Computed values

Experiment gives unstrained Fe (Im-3m) a saturation moment per atom of 2.22 μB (ground state). Within DFT-LDA, bcc Fe (space group Im-3m) (-2.4% uniaxial strain along [111], other dimensions held) is found to have a magnetic moment of 2.0 μB/atom.